transition state of the gas-phase abstraction Mo((CH3)3CN)2Cl2 + OH → Mo(CH3C(CH2)(CH3)N)((CH3)3CN)Cl2 + H2O, on the doublet potential energy surface / ωB97X-D3(BJ) / magnitude of the imaginary frequency 1124 cm-1 / total Hirshfeld charge on the first reactant's atoms 0.11 e / net spin population on the first reactant's atoms 0.41
luzonite-type Ga0.75Al0.25As, Na substituting for Al (Na(Al)), alloy with ordered site occupancies, growth conditions best suited to forming the defect, μ_Na − μ_Na(elemental) = -0.85 eV, μ_Al − μ_Al(elemental) = -1.07 eV / r2SCAN with HSE06 band edges + a polaron self-interaction correction (remark: not checked against measurements) / formation energy with Fermi level at valence band top (charge -1) 3.00 eV / formation energy with Fermi level in mid gap 2.16 eV
clean (111) surface of gold, Cl atom (in Cl3Ti; bonded to Ti; one of 3 alike) of the adsorbed product of the step TiCl4 → TiCl3* + Cl*, at a coverage of 0.86/nm² / r2SCAN ΔSCF on r2SCAN+rVV10 geometries (remark: not checked against measurements; the real surface's full reconstruction is left out; the product may have lower forms) / core-level Cl 2p3/2 binding-energy shift (relative to Cl bonded to Ti in gaseous TiCl4, after adding the adsorbate-free surface's work function) -2.64 eV / initial-state part of the Cl 2p3/2 shift (relative to Cl bonded to Ti in gaseous TiCl4, after adding the adsorbate-free surface's work function) -0.30 eV / final-state (screening) part of the Cl 2p3/2 shift (relative to Cl bonded to Ti in gaseous TiCl4, after adding the adsorbate-free surface's work function) -2.34 eV
otherwise clean InP(110) surface, reaction H2(g) + CH3* → H* + CH4(g) (exchange with a surface group; the molecule's H atom bonds to the surface group's C atom, and the rest of the molecule stays on the surface) at a surface In atom, neighbouring P site occupied by H, cell area 1.47 nm² / transition-state theory on rev-vdW-DF2//r2SCAN+rVV10 (remark: not checked against measurements) / log10 of the rate of crossing the barrier in s⁻¹ (from the gas at 1 Torr, per free site, 400 °C) -5.5 / log10 of the rate of crossing the barrier in s⁻¹ (from the gas at 1 Torr, per free site, 550 °C) -3.9 / log10 of the rate of crossing the barrier in s⁻¹ (from the gas at 1 Torr, per free site, 700 °C) -2.8
N on O's site with added F near the interface of amorphous Al2O3 on amorphous InGaZnO4, 2.5 Å into the amorphous InGaZnO4 from interface 1 / HSE06 hybrid DFT (remark: one site in one model; a metastable level; the glass itself may hold the carrier; includes a wider rearrangement of the stack; an unsure charge correction; this method missed its lab check) / transition level above valence band of amorphous InGaZnO4 (+4/+3) 2.61 eV
dinickel silicide in Pnma, isolated [010] wire in vacuum, 0.81 nm in diameter,, modeled as a periodic Ni12Si6 cell of 18 atoms / r2SCAN meta-GGA (remark: partly reconstructed from the ideal cut) / density of states at the Fermi level 0.520 states/(eV atom)
bare Ge(100) in the p(2×2) buckled-dimer reconstruction, N atom (bonded to 2 C and Sn, and to Ge of the surface; one of 2 alike) of intact adsorbed Sn(NMe2)4, at a coverage of 0.78/nm² / PBEsol ΔSCF on r2SCAN+rVV10 geometries (remark: its lab check passed, but had no case like this; at best metastable, as a reacted form is lower; less sure, as electrons probably drifted into a level that the hole pulls down) / core-level N 1s binding energy (from the vacuum level of the adsorbate-free surface, calibrated to one measured line) 403.96 eV
a-InGaZnO (In:Ga:Zn = 2:1:1), O atom (bonded to 4 In; 3.38 Å from the defect) at interstitial H (charge +1; as a hydroxyl; nearest metals Zn at 2.5 Å, In at 2.5 Å, Ga at 2.7 Å, In at 2.7 Å and In at 2.9 Å) / r2SCAN meta-GGA (remark: not checked against measurements; a learned potential made the glass; includes a lasting rearrangement of the glass; without the cell's charged background, about 0.2 eV higher per unit of positive charge; with the core hole its sign may differ) / initial-state O 1s binding-energy shift (relative to its element's mean in the defect-free film) 0.10 eV / initial-state O 1s binding-energy shift (relative to the same atom without the defect) 0.14 eV
gas-phase reaction Ru(acac)2(CO)2 + C6H5OH → Ru(OC6H5)(acac)(CO)2 + Hacac, second reactant: a molecular model of a phenolic hydroxyl; surface modeled: an oxidised carbon mask, or a resist; Hacac: acetylacetone (enol), acac: acetylacetonate / PW6B95-D3(BJ)//ωB97X-D3(BJ) (remark: not checked against measurements; the saddle lies below the separated products) / activation enthalpy at 298 K (from separated reactants, singlet path) 9.3 kJ/mol
ZrN(100) slab, initially bare, with F surface coverage of 9.5 atoms per square nanometre, removal of one surface atom as ZrF4(g), 0.84 nm² surface cell / r2SCAN+rVV10 (remark: not checked against measurements; a rebuilt layer, which a real surface needn't reach; an upper bound; its electronic state is in doubt) / removal energy (at the easiest site found, with any ligands taken from the surface) 4.21 eV
CoCl2 surface with (10-14) orientation, ligand transfer Cl* + Al(CH3)3 → CH3* + AlCl(CH3)2, which hands CH3 to a top Co atom (originally bonded to 5 Cl), 1.49 nm² surface cell / r2SCAN+rVV10 (remark: this method missed its lab check on barriers; a higher saddle may lie on the way; a lower path may exist) / activation barrier (from the adsorbed state) 0.91 eV / transition-state energy (relative to the separated reactants) -0.17 eV / overall barrier (largest rise from any state to a later one, desorption included) 1.71 eV
Al(CH3)2Cl2* dissociation to Al(CH3)Cl2* + CH3* on NiAl(100)-Al / RPBE//rev-vdW-DF2 (remark: this method puts whole depositions too far uphill) / reaction energy (each species adsorbed separately) -0.89 eV